rev-vdW-DF2//r2SCAN+rVV10 run on Cl-covered Si(001)-2×1, reaction SiH4(g) + Cl* → H* + SiH3Cl(g) (exchange with a surface group; the two bonds swap partners) at a surface Ge atom next to Si, 2.36 nm² supercell (remark: not checked against measurements) finished: adsorption energy before reaction (negative if bound) = -0.13 eV
ωB97M-V//r2SCAN+rVV10 with a CCSD(T) cluster correction run on Cl-covered Ge(110), reaction GeH4(g) + Cl* → H* + GeH3Cl(g) (exchange with a surface group; the two bonds swap partners) at a surface Ge atom, 1.36 nm² supercell (remark: not checked against measurements; includes the strain of a crowded layer) finished: adsorption energy before reaction (negative if bound) = -0.22 eV, reaction energy (from the separated reactants to the separated products) = -0.37 eV, reaction energy (from the separated reactants to the adsorbed products, before desorption) = 0.69 eV
HSE06-D3(BJ)//r2SCAN+rVV10 with a ωB97M-V cluster correction run on F-terminated Si(100)-(2×1) (one F per dimer atom), etch step (*Si)CF3 + HF(g) → *SiF + CHF3(g) (HF breaking the last C-Si back bond; once the site has reacted with 2 F2; C in place of the reacting Si atom), cell area 1.18 nm² (remark: not checked against measurements) finished: adsorption energy before reaction (negative if bound) = -0.26 eV
ωB97M-V//r2SCAN+rVV10 run on chlorinated α-Al2O3(0001), with 5.1 terminal Cl and 5.1 bridging OH per nm², etch step *AlCl + *OH + HCl(g) → *AlCl-Cl + H2O(g) (HCl turning OH into H2O), 1.37 nm² supercell (remark: not checked against measurements) finished: adsorption energy before reaction (negative if bound) = -0.14 eV, reaction energy (from the separated reactants to the separated products) = 1.12 eV